Calculated properties

According to r2SCAN+D3(BJ), PtWSe2Te2 (space group P3m1, trigonal) has a formation energy from the elements of -0.12 eV/atom.